Calculated properties

| crystal | system | method | remark | core-level Mo 3d5/2 binding energy (from the Fermi level, calibrated to one measured line) [eV] | core-level Mo 3d5/2 binding-energy shift (relative to the substrate's own line) [eV] |
|---|---|---|---|---|---|
| Mo(110) slab with a p(2×1) array of O adatoms in threefold-coordinated hollows (½ monolayer) | surface Mo atom (bonded to 2 O, H and 10 Mo, and to C of the adsorbate; 1.1 Å below the adsorbate-free surface's top heavy atom) beside intact adsorbed MgCp2, at a coverage of 0.89/nm² | RPBE ΔSCF on r2SCAN+rVV10 geometries | its lab check passed, but had no case like this; partly dissociated, with a bond stretched by over 18% | 228.33 | 0.43 |